{"formula": "clean β-Si3N4 (0001) surface after reconstruction", "case": "one impact of a neutral 25 eV Cl atom, normal incidence, aimed 0.1 Å from the highest Si atom, along a line passing 0.10 Å from Si 0.6 Å below the top and 1.66 Å from N at the top, slab at 0 K", "xc": "r2SCAN molecular dynamics", "remark": "not checked against measurements; one trajectory, not a mean", "relaxed depth of the Cl that stays (below the host's highest atom, negative above it) [Å]": -1.0, "number of the slab's bonds left broken (between the atoms that remain, after relaxing)": 2, "number of new bonds in the slab (between the atoms that remain, after relaxing)": 1}